{"formula": "PbS2", "sg": "I4/mcm, no. 140", "xc": "PET-OMAD-S (machine-learned potential)", "E_form [eV per atom]": -0.34}
{"formula": "CdY3N", "sg": "Pmmm", "xc": "HSE06", "E_form [eV per atom]": -0.84}
{"formula": "BeCdHg3S5", "sg": "R3m, no. 160", "xc": "SevenNet-l3i5+D3(BJ) (machine-learned potential)", "E_form [eV per atom]": -0.40}
{"formula": "KMg4Sb3", "sg": "R-3m", "xc": "MACE-MPA-0+D3(BJ) (machine-learned potential)", "E_form [eV per atom]": -0.42}
{"formula": "Ba8SbAs3", "sg": "Amm2", "xc": "SevenNet-l3i5 (machine-learned potential)", "E_form [eV per atom]": -0.87}
{"formula": "Ba4Tl3InBi4", "sg": "Cm, no. 8", "xc": "r2SCAN", "E_form [eV per atom]": -0.75}
{"formula": "Sr2CdTeO6", "sg": "Fm-3m, no. 225", "xc": "LDA", "remark": "doubtful: it includes the strain energy of another functional's geometry", "E_form [eV per atom]": -2.24}
{"formula": "LaYSc2Sb2", "sg": "Imma, no. 74", "xc": "r2SCAN", "E_form [eV per atom]": -1.01}
{"formula": "In5PSb4", "sg": "R3m, no. 160", "xc": "PET-OMAD-S (machine-learned potential)", "E_form [eV per atom]": -0.07}
{"formula": "Ti3NiRh2", "sg": "P4/mmm, no. 123", "xc": "LDA", "remark": "doubtful: it includes the strain energy of another functional's geometry", "E_form [eV per atom]": -0.61}
{"formula": "HfPdCuSn", "sg": "F-43m, no. 216", "xc": "LDA", "E_form [eV per atom]": -0.47}
{"formula": "HfZr3Zn2N2", "sg": "Cm, no. 8", "xc": "r2SCAN+SOC", "remark": "doubtful: it includes the strain energy of another functional's geometry", "E_form [eV per atom]": -1.08}
{"formula": "Be3HgZn2Te6", "sg": "P3m1", "xc": "rSCAN", "remark": "doubtful: it includes the strain energy of another functional's geometry", "E_form [eV per atom]": -0.39}
{"formula": "K3AgTe", "sg": "P63/m, no. 176", "xc": "PBEsol", "E_form [eV per atom]": -0.52}
{"formula": "BaMg2AgGe", "sg": "I4mm, no. 107", "xc": "PBEsol", "E_form [eV per atom]": -0.39}
{"formula": "Y6P3Te2S", "sg": "C2/m", "xc": "LDA", "remark": "doubtful: it includes the strain energy of another functional's geometry", "E_form [eV per atom]": -1.74}